Calculated properties

When the transition state of the gas-phase insertion Pt(CH3)3Cp + SiHCl → Pt(SiHClCH3)(CH3)2Cp (singlet path) is calculated with ωB97X-D3(BJ), the distance between the Pt and C atoms of the bond being broken is 2.09 Å, the Mayer bond order of the breaking Pt–C bond is 0.87, the incipient Pt–Si bond distance is 2.61 Å, the Mayer's bond order for the nascent platinum-silicon bond is 0.46, the incipient Si–C bond distance is 2.69 Å and the Mayer's bond order for the nascent silicon-carbon bond is 0.19.